First-principles data

1. Sn segregated at the Σ5 (210)[001] symmetric tilt grain boundary in bcc W, solute at the most compressed W site of the GB, 1 atom per 0.90 nm²: r2SCAN (remark: this method missed its lab check) segregation energy from substitutional solution in bulk tungsten (negative when the solute is bound) -0.35 eV